Computed values

formula	space group	case	method	remark	result
Li2MnBr6	R-3	-	r²SCAN+rVV10	-	density 4.15 g/cm³; energy above competing phases -2 meV/atom; cohesive energy 2.93 eV/atom
Sn₄SbSe₇	Cm	face: (0 0 1)	r2SCAN	on (001)	potential of zero charge in r2SCAN -0.10 V; double layer's capacitance in r2SCAN 11.6 μF/cm²
Ba4Ce2O7	Cmce	-	r2SCAN	-	density 5.69 g/cm³; energy above competing phases 60 meV/atom; cohesive energy 5.83 eV/atom
AgZn₂AlTe₄ (silver zinc aluminum telluride)	I4̄2m	-	G0W0@r²SCAN (with r²SCAN's spin-orbit coupling added)	-	calculated least direct gap by G0W0 with spin-orbit coupling 2.05 eV; calculated excess of the least direct gap over the band gap by G0W0 with spin-orbit coupling 0.00 eV
lutetium trichloride	P6₃/mmc	-	an optimally tuned hybrid (PBE-based)	-	tuned share of exact exchange at short range 46.0 %; spread of the Wannier function that it's tuned on 1.38 Å²
Li₂SnSiS₄	I4̄2m	-	r2SCAN	-	depth of the self-trapped hole's level 1.18 eV; hole self-trapping energy 0.23 eV
Cd2SiO4	Fddd	neutral O vacancy, O-rich	r2SCAN	-	formation energy 4.90 eV
InWO₄ (indium tungsten oxide)	Cmmm	(010) slab	r²SCAN+U	-	adsorption energy of H2O on a metal or metalloid ion -1.12 eV; adsorption energy of CO on a metal or metalloid ion -0.41 eV; adsorption energy of CO on a metal or metalloid ion less that of H2O 0.71 eV